At the r2SCAN level, tetragonal Sr₂PtZn₄Ge₃ (P4̄m2, No. 115) shows a DOS(EF) of 0.36 per eV per atom. According to r2SCAN, monoclinic LaMg₃Co (P2₁/m, No. 11) has a DOS(EF) of 0.49 per eV per atom. According to r2SCAN, monoclinic PdAg₅Au₆ (C2/m, No. 12) has a DOS(EF) of 0.26 per eV per atom. According to r2SCAN, hexagonal Mo₄Fe₃ (P6/mmm, No. 191) has a DOS(EF) of 0.95 per eV per atom. At the r2SCAN level, Mg5Ni3 (C2/c) shows a DOS(EF) of 0.42 per eV per atom. According to r²SCAN+rVV10, tetragonal In₂GaBi (P4/mmm, No. 123) has a DOS(EF) of 0.48 per eV per atom. At the r2SCAN level, hexagonal CaNi₂Al₃ (P6/mmm, No. 191) shows a DOS(EF) of 0.42 per eV per atom. According to r2SCAN, monoclinic La₂ScZrP₄ (P2/m, No. 10) has a DOS(EF) of 0.23 per eV per atom. According to r2SCAN, Ti6ZnSb2 (P-62m) has a DOS(EF) of 0.67 per eV per atom. According to r2SCAN, tetragonal Sc₃Ru₂Sn (P4/mmm, No. 123) has a DOS(EF) of 0.35 per eV per atom. At the r²SCAN+U+rVV10 level, trigonal KCaMnBr₆ (P3̄1c, No. 163) shows a DOS(EF) of 1.04 per eV per atom. According to r2SCAN, Mg3Cu13 (P4mm) has a DOS(EF) of 0.25 per eV per atom.